Formula	Symmetry	System	Method	Result
Rh	Fm-3m	randomly placed Sn atoms on Rh sites, 2.9 per 100 lattice sites	PBEsol	typical spacing from one tin atom to the closest other tin atom 4.20 angstrom; typical separation of Sn from its nearest Rh neighbour 2.68 angstrom; typical spacing from one rhodium atom to the closest other rhodium atom 2.65 angstrom
CuAl2	I4/mcm	randomly placed Sn atoms on Al sites, 11.9 per 100 lattice sites, or 18% of the Al sites	PBEsol	typical spacing from one tin atom to the closest other tin atom 3.19 angstrom; typical separation of Sn from its nearest Cu neighbour 2.65 angstrom; typical separation of Sn from its nearest Al neighbour 2.81 angstrom; typical spacing from one copper atom to the closest other copper atom 2.46 angstrom; typical separation of Cu from its nearest Al neighbour 2.53 angstrom; typical spacing from one aluminum atom to the closest other aluminum atom 2.75 angstrom